Computed values

Task: estimate the HSE06-D3(BJ)//r2SCAN+rVV10 result for the reaction O-AlMe2* + H2 → O-AlHMe* + CH4 (co-reactant's ligand exchange; following O-H* + AlMe3 → O-AlMe2* + CH4; the grafted Al is bonded to one O and one OH of the surface) on α-cristobalite SiO2(101) with 4.9 single silanols per nm² (1.63 nm² cell) (remark: r2SCAN+rVV10 missed its lab check on barriers).
Answer: Ea (from the adsorbed state) 1.69 eV, saddle-point energy relative to the reactant asymptote 1.62 eV and E(TS) − E(adsorbed products) 1.38 eV

Task: estimate the r2SCAN+rVV10 result for the reaction H* + H* → H2(g) (recombinative desorption) at two top atoms that face each other across a trough (Ge-H and Ge-H) on (110) face of germanium capped with hydrogen atoms (slab model with a 1.36 nm² lateral cell) (remark: this method missed its lab check on barriers).
Answer: activation barrier 1.73 eV and reverse activation barrier measured from the adsorbed final state 0.10 eV